Computed values

rev-vdW-DF2 on r²SCAN+rVV10 geometries run on a-SiO₂ (normal density, bond-switching model), one HCl molecule, at one cell's lowest site, centred 3.19 Å from the nearest atom of the undisturbed glass, closest contact H to O 1.95 Å (remark: not checked against measurements; the glass is a bond-switching model) finished: solution energy E_sol (gas-phase reference, negative = bound) = -0.41 eV
PBEsol on rescaled r²SCAN geometries run on Pd₂Al₃ (space group P3̄m1, No. 164), free-standing [0001] nanowire (d = 0.44 nm), 5 atoms per repeat, as Al3Pd2 (remark: this method missed its lab check on elements' work functions) finished: work function = 4.17 eV
PBEsol ΔSCF on HSE06 geometries run on HfO₂/SiO₂ on Si₀.₇₅Ge₀.₂₅(001) pseudomorphically strained to Si, O atom (bonded to 2 Si at 1.62 Å with an angle of 148°; 3.3 Å from the defect's centre; 2.5 Å into the amorphous SiO2 from the Si0.75Ge0.25/SiO2 interface at the channel's upper face) at a Si dangling bond (backed by one Ge, one O and one Si) with added NH2 (charge 0; 0.3 Å into the amorphous SiO2 from the Si0.75Ge0.25/SiO2 interface at the channel's upper face) in a stack (remark: atoms' shifts narrowly missed their lab check; one small model of the interface; the alloy is an ordered stand-in) finished: O 1s core-level shift (CLS) referenced to the same atom in the defect-free cell = 0.11 eV, initial-state term of ΔEB(O 1s) relative to the same atom in the defect-free model = 0.17 eV, contribution of final-state screening to the oxygen 1s XPS shift compared with the same atom without the defect = -0.06 eV
a collision-limit estimate on CCSD(T)//PBE0-D3(BJ) run on the gas-phase reaction CrCp2 → CrCp + Cp (remark: not checked against measurements; a ground state's spin is unsure; the program warned about an electronic state) finished: upper limit of log10 k∞ (k∞ in s⁻¹) at 200 °C = -26.4, upper limit of log10 k∞ (k∞ in s⁻¹) at 300 °C = -18.2, upper limit of log10 k∞ (k∞ in s⁻¹) at 400 °C = -12.4
HSE06 ΔSCF on r²SCAN+rVV10 geometries run on clean (0001) surface of β-Si₃N₄, O atom (bonded to C and Si, and to Si of the surface; O-C 1.45 Å, O-Si 1.99 Å, O-surface Si 1.65 Å) of intact adsorbed Si(OEt)4, coverage 0.67 per nm² (remark: its lab check passed, but had no case like this; the surface is metastable, as it has a lower form; partly dissociated, with a bond stretched by over 18%) finished: O 1s binding energy (referenced to the vacuum level of the adsorbate-free surface, calibrated to one measured line) = 538.52 eV
r²SCAN molecular dynamics run on WS₂, knocked-on sulfur atom, 2H polytype, bonded to 3 W, 150-atom cell at 0 K, at r2SCAN+rVV10's lattice (remark: not checked against measurements; not every stronger kick left damage) finished: minimum displacement threshold energy over 12 directions tested, for any lasting defect = 8.69 eV, lowest displacement threshold energy (Frenkel pair of any atom, not necessarily the PKA) among 12 directions = 8.69 eV
HSE06-D3(BJ)//r²SCAN+rVV10 run on clean InN(0001)-2×2 with In adatoms, reaction GeH4(g) → GeH3* + H* (dissociative adsorption; GeH3 goes to the In rest atom and H to the In adatom) at an adatom and the nearest rest atom (bare In and bare In), 1.30 nm² cell (remark: r2SCAN+rVV10 missed its lab check on barriers; its electronic state is in doubt; the path was followed in a higher electronic state; the surface has already gained unpaired spins) finished: energy barrier measured from the adsorbed state = 0.65 eV, effective energy barrier (largest climb from any state to any later state on the path) = 0.65 eV
rev-vdW-DF2 run on the reaction Mo(CH2CHCHCH2)3* → Mo(CH2CHCHCH2)2(CH2CHCCH2)* + H* on Mo(110) precovered with 1.7 CH2CHCHCH2 per nm², 1.75 nm² cell finished: r(C···H) of the scissile bond in the transition structure = 1.51 angstrom, imaginary frequency of the transition state (magnitude, rigid slab) = 1067 1/cm, Bader charge on the adsorbate in the transition state (net) = -3.16 e, zero-point vibrational energy correction to the forward reaction barrier = -0.12 eV
DFT (r2SCAN) run on amorphous InGaZnO_x (In/Ga/Zn molar ratio 1/4/1), O atom (neighbours Ga at 1.79 Å (which has 4 O), Ga at 1.88 Å (5 O), Ga at 2.21 Å (5 O); 3.57 Å from the defect) at an O vacancy (charge +2; the missing O was bonded to 1 In, 2 Ga and 1 Zn; nearest metals In at 2.4 Å, Ga at 2.5 Å, Zn at 2.7 Å, Ga at 2.8 Å and Zn at 3.2 Å) (remark: not checked against measurements; a learned potential made the glass; includes a lasting rearrangement of the glass; without the cell's charged background, about 0.2 eV higher per unit of positive charge; with the core hole its sign may differ) finished: O 1s binding energy shift in the initial-state approximation, relative to the O mean in the pristine film = -0.41 eV, initial-state O 1s core-level shift (CLS) from the same atom's binding energy in the pristine structure = -0.75 eV
HSE06 at r²SCAN's lattice run on β-Ga2O3 (space group C2/m), N on O's site, charge +1, at a 3-fold site of O, Cs symmetry, atom: the defect's N, with 1 O and 3 Ga as neighbours finished: highest single-atom vibrational wavenumber with all other atoms frozen = 654 1/cm
LC-ωPBE-D3(BJ)/SMD//B3LYP-D4 run on aqueous cleavage of the Ge-Ge bond of Ge(OH)-Ge at a corner of a ten-atom cage cut from germanium and capped with H, as on a (111) face (a cluster model of germanium) by HF, 3 further explicit waters, etchant at 1 mol/L, associative path (remark: this method missed its lab check; rough, as its top isn't a saddle; ωB97M-V's barriers for Ge and SiGe are far above those from measured etch rates) finished: maximum Gibbs energy rise from the reactants or any minimum to a later transition state at 25 °C = 155.5 kJ/mol, per-bond log10 TST rate (rate in s⁻¹) for 1 M etchant at T = 25 °C = -14.4
B3LYP-D4/C-PCM run on third transition state in the aqueous cleavage of the Si-O bond of Si(OH)3-OB(OH)3⁻ (a cluster model of borosilicate glass) by HF with H3PO4, 3 further explicit waters, etchant at 1 mol/L, its parts already together, associative path; at this point: Si-O breaks finished: interatomic distance r(Si-O) for the bond to the departing group = 2.303 angstrom, absolute value of the imaginary frequency = 106 1/cm
PBE0-D3(BJ)/SMD//B3LYP-D4 run on the aqueous cleavage of the Si-O bond of Si(OH)F2-OH by H2PO4⁻, 3 further explicit waters, etchant at 1 mol/L, associative path (remark: this method missed its lab check) finished: maximum Gibbs energy rise from the reactants or any minimum to a later transition state at 25 °C = 46.5 kJ/mol, per-bond log10 TST rate (rate in s⁻¹) for 1 M etchant at T = 25 °C = 4.6
HSE06 on r²SCAN geometries run on heavily doped BP (F-43m) with 1.56% substitution of P by Ge ([Ge] = 6.7×10²⁰ cm⁻³), periodic array of neutral dopants, at the undoped r2SCAN lattice, no spin-orbit coupling (remark: not checked against measurements) finished: root-mean-square matrix element for hole scattering by dopants, multiplied by the cell volume, at wavevector transfer 0.60 Å⁻¹ and 0.33 eV from the band edge = 37 eV Å³
hybrid DFT (HSE06) run on 4H-SiC (space group P63mc), S on C's site next to interstitial N, in its lowest form at each charge (remark: not checked against measurements) finished: formation enthalpy change ΔHf of the defect (q = +1, EF = E_VBM) at -1.5% hydrostatic volumetric strain = 420 meV, formation enthalpy change ΔHf of the defect (q = +1, EF = E_VBM) at +1.5% hydrostatic volumetric strain = -408 meV, formation energy at +2% (001) biaxial strain relative to the unstrained crystal, charge state +1, Fermi level at the valence band maximum = -1222 meV, formation energy at -1% strain under [100] uniaxial stress relative to the unstrained crystal, charge state +1, energetically most favourable orientation, Fermi level at the valence band maximum = 172 meV, formation energy at +1% strain under [100] uniaxial stress relative to the unstrained crystal, charge state +1, energetically most favourable orientation, Fermi level at the valence band maximum = -316 meV
harmonic transition-state theory on rev-vdW-DF2 run on reaction Ru(CH2CHCHCH2)(PhEt)* → Ru(CH2CHCHCH)(PhEt)* + H* on Ru(10-15) precovered with 5.9 CO per nm², 1.69 nm² cell, PhEt: ethylbenzene (remark: this method missed its lab check on clean surfaces' barriers; an adsorbed state may be short-lived; may be too fast, as any rise to the separated fragments isn't counted) finished: log10 of the forward rate constant in s⁻¹ at 200 °C = 7.0, log10 of the forward rate constant in s⁻¹ at 300 °C = 8.0, log10 of the forward rate constant in s⁻¹ at 400 °C = 8.6
RPBE run on diffusion of the Si self-interstitial along the coincidence interface of B20 CoSi(001) with Ti(0001), matched at 6:15 surface cells, rotated by 0°, Ti strained by 3.4% and -0.5% (remark: the same calculation in r2SCAN missed its lab check; an idealized interface; metastable, as the host can rebuild around the defect; not relaxed in its magnetic state; the interface was relaxed in a higher electronic state) finished: [010] migration barrier = 2.69 eV
r²SCAN+rVV10 run on hydroxylated α-Al₂O₃(0001) surface with 15.3 bridging OH groups per nm², band of the bend of OH bonded to two Al (the 3rd highest in wavenumber of 3 such; one mode per cell) at the reacting site after the step O-H* + O-Hf(OH)3* → (O)2Hf(OH)2* + H2O (earlier: HfCl4 binds at O-H and loses Cl as HCl, then H2O replaces the grafted group's Cl with OH, releasing HCl (three times)), 1.4 nm² cell (remark: such values missed their lab check in r2SCAN+rVV10; the product may have lower forms; less sure, as it couples to atoms that were held) finished: harmonic frequency ω = 901 1/cm, harmonic frequency ω of the deuterated analog (D for H) = 693 1/cm
r²SCAN+rVV10 run on HfO₂ + 3.12 at.% Sr + 3.12 at.% Mo (cation basis), orthorhombic Pbca, antipolar, stress-free, one quasi-random Hf30SrMoO64 cell finished: mean Bader net atomic charge on strontium = 1.59 e, mean Bader net atomic charge on hafnium = 2.73 e, mean Bader net atomic charge on molybdenum = 2.85 e, mean Bader net atomic charge on oxygen = -1.35 e
DFT (r2SCAN) run on Ga interstitial in a-Pd₈₀Si₂₀, relaxed from the largest voids, mean over sites (remark: this method missed its lab check; a learned potential made the glass; other atoms move most in some hops; single hops understate the barrier to diffusion) finished: smallest single-jump activation barrier = 0.80 eV
rev-vdW-DF2 run on CH₃NC(CH₃)NCH₂ elimination step Cu(CH₃NC(CH₃)NCH₂)* ⟶ Cu* + CH₃NC(CH₃)NCH₂* on an η2-CuAl(001) slab with mixed Al/Cu termination (lattice axes b < c < a) (remark: this method puts whole depositions too far uphill) finished: ΔE_rxn (species adsorbed separately) = -0.13 eV
PBEsol on rescaled r²SCAN geometries run on additional Cl atom in a-W₂N, in one cell, at the most stable site, with nearby atoms W 2.37, W 2.46, W 2.60, W 2.69 Å away, without zero-point energy (remark: not checked against measurements; a most stable site has a host atom moved to another place, and a lower one may have been missed; a learned potential made the glass) finished: absorption energy per atom at the most stable site relative to Cl₂ gas = 0.31 eV
hybrid DFT (HSE06) run on HfZrO4 (space group Pc), Sr on Hf's site next to a vacancy of O, polar orthorhombic phase, Hf and Zr in alternate (001) planes, charge +1, spin 1/2, on the O site with 2 Hf and 1 Zr at a mean 2.11 Å, about C1 symmetry, nucleus: O with 2 Hf at 2.11 to 2.18 Å, 1 O at 2.20 Å and 1 Zr at 2.21 Å, 2.2 Å from the atom with the most spin (remark: this charge is never the stable one) finished: p contribution to the site's PAW-sphere spin magnetisation = 0.409 electrons
transition-state theory with Eckart tunneling on ωB97M-V//ωB97X-D3(BJ) run on gas-phase ligand exchange B(CH3)3 + Si(CH3)3(N(CH3)2) → B(CH3)2(N(CH3)2) + Si(CH3)4 (remark: not checked against measurements) finished: log10 k at 100 °C (high-pressure limit, k in cm³ molecule⁻¹ s⁻¹) = -37.1, log10 k at 200 °C (high-pressure limit, k in cm³ molecule⁻¹ s⁻¹) = -32.9, log10 k at 300 °C (high-pressure limit, k in cm³ molecule⁻¹ s⁻¹) = -30.0, log10 k at 400 °C (high-pressure limit, k in cm³ molecule⁻¹ s⁻¹) = -28.0
r²SCAN molecular dynamics run on monolayer of WSe2, one impact of a neutral 25 eV Ar atom, incident along the normal, aimed at a point 0.1 Å from the middle of the widest gap between the top atoms, on a line that passes 1.81 Å from Se at the top and 1.94 Å from Se at the top, slab at 0 K (remark: one trajectory, not a mean) finished: largest depth attained by Ar along the inward normal from the uppermost host atom (negative above it) = 0.48 angstrom, shortest distance reached between the projectile and any selenium atom = 2.00 angstrom, shortest distance reached between the projectile and any tungsten atom = 2.30 angstrom, largest recoil energy imparted to any one selenium atom of the target = 2.30 eV, largest recoil energy imparted to any one tungsten atom of the target = 1.79 eV
HSE06-D3(BJ)//r²SCAN+rVV10 run on β-ZrF₄(100) plus one ZrF₄ formula unit, reaction Zr* + 4 F* + 2 HI(g) → ZrF2I2(g) + 2 HF(g) at the added Zr atom (originally bonded to 6 F), 1.54 nm² cell (remark: r2SCAN+rVV10 missed its lab check on which materials etch) finished: overall reaction energy, normalised to the number of atoms removed = 2.08 eV
harmonic transition-state theory on RPBE//rev-vdW-DF2 run on *SiFI₂ → *SiFI + *I on Mo₅Si₃(110) (Si-terminated) (remark: further bonds break past the saddle) finished: log10 of the forward rate constant in s⁻¹ at 200 °C = 12.3, log10 of the forward rate constant in s⁻¹ at 300 °C = 12.4, log10 of the forward rate constant in s⁻¹ at 400 °C = 12.4, log10 of the site-normalized backward rate constant in s⁻¹ at unit coverages, 300 °C = 1.0
hybrid DFT (HSE06) run on ZrSiO₄ (space group I4₁/amd, No. 141), Al substitutional on Si, net spin 2 μB at charge +1 and 1 μB at charge 0 (remark: the same atoms are lower as another defect; such energies were too low in their lab check) finished: vertical transition energy for radiative electron capture, initial charge state +1 = 5.24 eV, E_abs for hole photoemission to the valence band from q = +1 (vertical) = 1.22 eV
PBEsol on r²SCAN geometries run on TaC (space group Fm3̄m, No. 225), Bi diffusion by exchange with a vacancy, on Ta's site, paired with a vacancy of Ta (remark: the same calculation in r2SCAN missed its lab check; a saddle isn't fully relaxed) finished: extrinsic diffusion activation energy (fixed vacancy concentration) = 5.07 eV
optB86b-vdW on r²SCAN geometries run on NiSi (space group Pnma, No. 62), interstitial Nb diffusion, axes b < a < c (remark: not checked against measurements) finished: relative energy of the true interstitial configuration, referenced to the most stable configuration with the atom on a host site = 1.52 eV
r²SCAN with semicore states run on amorphous InGaZnO_x (In/Ga/Zn molar ratio 2/1/2), Ga atom (bonded to 4 O at 1.81 to 1.88 Å), defect-free, quenched sample 5 (remark: such values missed their lab check; a learned potential made the glass) finished: nuclear quadrupole coupling constant C_Q of ⁷¹Ga = -16.1 MHz
DFT (r2SCAN) run on amorphous InGaZnO_x (In/Ga/Zn molar ratio 3/1/2), O atom (bonded to 2 In, 1 Ga and 1 Zn; 3.14 Å from the defect) at interstitial H (charge -1; as a hydroxyl; nearest metals Zn at 2.4 Å, Zn at 2.5 Å, Ga at 2.9 Å, Ga at 3.2 Å and In at 3.3 Å) (remark: such values missed their lab check; a learned potential made the glass; it may ionize in a larger cell; metals trap two of the electrons, and in HSE06 such forms are almost never as stable as charge +1; includes a lasting rearrangement of the glass) finished: C_Q(¹⁷O) = -2.43 MHz, EFG tensor asymmetry = 0.72